First-principles data

- tetragonal LaMn₂Be₂ (I4/mmm): r2SCAN meta-GGA net magnetic moment 0.00 μB per atom